Simulation summary

* CdAs2 (cadmium diarsenide) (I4_122, tetragonal): r2SCAN+rVV10 lattice thermal conductivity in its best direction at 300 K by the Boltzmann equation in r2SCAN 5.46 W/(m K)
* Hg2ZnS3 (Imm2, orthorhombic): r2SCAN+rVV10 net magnetic moment 0.00 μB per atom